Within DFT-LDA, TiTaNbIr (No. 216) (-1.5% biaxial strain in the (001) plane) is found to have a DOS within ~0.2 eV of EF of 0.726 states/eV per atom and a mean carrier speed at the Fermi energy of 3.706 10⁵ m/s.
LuRh3B2 (P6/mmm) was studied in MS2, where its DOS within ~0.2 eV of EF equals 0.403 states/eV per atom.
Ta5Cu (No. 65) was studied in HSE06 hybrid DFT, where its DOS within ~0.2 eV of EF equals 0.882 states/eV per atom.
PbCdSn2Sb4 (No. 82) (+0.8% biaxial strain in the (001) plane) was studied in rev-vdW-DF2, where its DOS within ~0.2 eV of EF equals 0.399 states/eV per atom.
Within HSE06 hybrid DFT, WV2SiC4 (No. 156) is found to have a DOS within ~0.2 eV of EF of 0.340 states/eV per atom, a Voigt–Reuss–Hill shear modulus of 82.82 GPa, a Young's modulus (Voigt–Reuss–Hill average) of 222.6 GPa, a C11 of 362.0 GPa, a C12 of 161.5 GPa and a C13 of 175.1 GPa.
Within HISS+SOC, AuCuZnAl (No. 99) is found to have a DOS within ~0.2 eV of EF of 0.187 states/eV per atom and a mean carrier speed at the Fermi energy of 12.24 10⁵ m/s.
Ba2NiLi (R3m) was studied in rVV10+SOC, where its DOS within ~0.2 eV of EF equals 1.029 states/eV per atom.
Sc4PAsBi2 (No. 10) (+3.6% shear strain between [010] and [001]) was studied in DFT-LDA, where its DOS within ~0.2 eV of EF equals 0.340 states/eV per atom, its total energy per atom referenced to zero strain equals 4.248 meV/atom and its shear stress equals 1.727 GPa.